## V2Pd3Pt3 in Fmmm
r2SCAN+rVV10 results
magnetic moment per atom: 0.33 μB per atom

## Ti2NbMoS8 in Pmm2, -1% uniaxial strain along [100]
rev-vdW-DF2 results
electronic density of states near the Fermi level (within about 0.4 eV): 0.490 states/eV per atom
energy difference ΔE with respect to the unstrained lattice: 1.073 meV atom⁻¹
uniaxial stress (+ tensile, − compressive): -1.623 GPa

## Cu4Ba2SrCaBi4 in C2/m
AM05 results
electronic density of states near the Fermi level (within about 0.4 eV): 0.190 states/eV per atom

## KAgH3 in I4/mmm
r²SCAN results
C13: 12.95 GPa
C33: 39.43 GPa
C44: 20.70 GPa
Hill-averaged Poisson ratio: 0.215
longitudinal sound velocity vl (polycrystalline): 3.315 km/s
polycrystalline shear wave velocity: 1.997 km/s

## Ti4PbSb in P-6m2
GGA-PBEsol results
electronic density of states near the Fermi level (within about 0.2 eV): 1.154 states/eV per atom

## VCd3 in Pm-3m
GGA-PBEsol results
magnetic moment per atom: 0.64 μB per atom

## C26H16O2 in P21/c, at 1 GPa
rVV10 results
computed minimum direct energy gap: 1.687 eV

## Zr2Ti2S7Se in Cm, at 4 GPa
HSE06 results
computed band-gap energy: 0.20 eV